Computed values

GGA-PBEsol run on CaP4 [P2_1/c] (remark: doubtful: the gap is so narrow that the bands may be inverted) finished: hole effective mass (harmonic mean over directions) = 0.536 m_0
HSE06+D3 run on MgS2C2O6F6 [R-3], 2D sheet, 1-layer (remark: doubtful) finished: hole effective mass (harmonic mean over directions) = 6.415 m_0
DFT-LDA run on rhombohedral BaTiO3 (remark: doubtful) finished: hole effective mass (harmonic mean over directions) = 1.157 m_0
GGA-PBEsol run on BaCaTe2 [R-3m] finished: hole effective mass (harmonic mean over directions) = 0.322 m_0
r²SCAN run on RbTl2F7 [Cmmm] (remark: doubtful) finished: hole effective mass (harmonic mean over directions) = 2.814 m_0
HISS run on LaCuHf2N4 [Cmcm] finished: hole effective mass (harmonic mean over directions) = 0.557 m_0
DFT-LDA run on Mo2S3Te [C2/m] finished: hole effective mass (harmonic mean over directions) = 1.138 m_0
DFT-LDA run on RbMg3CdP3 [Pmm2] (remark: doubtful) finished: hole effective mass (harmonic mean over directions) = 0.798 m_0
r²SCAN run on CsYCdBr6 [P312] (remark: doubtful) finished: hole effective mass (harmonic mean over directions) = 4.114 m_0
MS0 run on CdHgMgO3 [Cc] finished: hole effective mass (harmonic mean over directions) = 0.507 m_0
rVV10 run on RaGa2Br6 [R3] finished: hole effective mass (harmonic mean over directions) = 2.528 m_0, polycrystalline shear modulus in the Voigt-Reuss-Hill approximation = 3.17 GPa, Hill-averaged Young's modulus = 8.68 GPa, stiffness matrix element C11 = 16.02 GPa, stiffness matrix element C12 = 9.12 GPa
rVV10 run on Pd2GeO6 [C2/m], sheet, 2 layers finished: hole effective mass (harmonic mean over directions) = 2.430 m_0
r2SCAN+SOC run on YSc2N3 [Pmmn] finished: hole effective mass (harmonic mean over directions) = 0.367 m_0
r2SCAN+D3(BJ) run on MgSn3O4 [C2/m], 2D sheet, 2 monolayers finished: hole effective mass (harmonic mean over directions) = 1.020 m_0
WC run on Hf2CN4 [P-3m1] finished: hole effective mass (harmonic mean over directions) = 1.226 m_0
r2SCAN+rVV10 run on NaTaOCl4 [C2/m] (remark: doubtful) finished: hole effective mass (harmonic mean over directions) = 2.723 m_0
rSCAN run on Ca4MgTe5 [R-3m] finished: hole effective mass (harmonic mean over directions) = 0.381 m_0
DFT-LDA run on CuTeSeCl [P2_1/c], 2D sheet, 1-layer finished: hole effective mass (harmonic mean over directions) = 0.836 m_0
GGA-PBEsol run on YTlSeTe [P-6m2] finished: hole effective mass (harmonic mean over directions) = 0.220 m_0, polycrystalline shear modulus in the Voigt-Reuss-Hill approximation = 22.11 GPa, Hill-averaged Young's modulus = 56.02 GPa, stiffness matrix element C11 = 64.62 GPa, stiffness matrix element C12 = 24.51 GPa
OFR2 run on La3AlS6 [R3] (remark: doubtful) finished: hole effective mass (harmonic mean over directions) = 0.897 m_0
r2SCAN+rVV10 run on K4NaAt5 [R-3m] finished: hole effective mass (harmonic mean over directions) = 0.896 m_0
WC run on Ca3PClIBr [Pmmm] finished: hole effective mass (harmonic mean over directions) = 0.365 m_0
r²SCAN run on B5PAs3Sb [R3m] finished: hole effective mass (harmonic mean over directions) = 0.276 m_0
GGA-PBEsol run on Mg4CdHgSe6 [P1] (remark: doubtful) finished: hole effective mass (harmonic mean over directions) = 0.376 m_0